Simulation summary

| crystal | symmetry | theory | volume [Å³ per atom] |
|---|---|---|---|
| monoclinic Cu2HgO3 | C2/m | DFT-r2SCAN | 11.9 |